DFT results

1. Sr2Au3Bi (Fmmm, no. 69), neutral strontium vacancy defect (13-fold site), supercell size: 36 atoms: r2SCAN mean outward NN displacement Δr around the defect -0.018 Å, greatest distance moved by any host atom 0.234 Å
2. CoPd2Ni9 (P4/mmm, no. 123), neutral palladium-on-nickel antisite (site 2 of 4), supercell size: 48 atoms: r2SCAN mean outward NN displacement Δr around the defect 0.048 Å, greatest distance moved by any host atom 0.065 Å